First-principles data

Compound & Case & Method & Remark & ²⁵Mg isotropic hyperfine coupling constant [MHz] & Anisotropic ²⁵Mg hyperfine coupling constant b (A∥ = a + 2b) [MHz] \\
\hline
rock-salt MgO & gallium atom occupying a magnesium lattice site, charge 0, spin 1/2, about Oh symmetry, nucleus: Mg with 6 O at 2.10 to 2.11 Å, 5.16 Å from the atom with the most spin, mean of 24 alike & HSE06 hybrid DFT & this charge is never the stable one; the isotropic part lacks core polarization & -0.50 & -0.03 \\